Simulation summary

Nb<sub>2</sub>VN<sub>3</sub> (space group P-3m1, no. 164), pressurized to 1.5 GPa | DFT (PBEsol) | density of states within about 0.2 eV of the Fermi energy 0.596 states/eV per atom
B2 NiTi (space group Pm-3m, no. 221) | DFT (PBEsol) | density 6.764 g/cm^3 | average nearest-neighbor distance 2.571 Å | lattice constant a 2.969 Å | mean bond length between the Ni site and its 8 nearest neighbours 2.571 Å [experimental value: density 6.5 g/cm³ (β), a = 3.013 Å (CsCl type (B2))]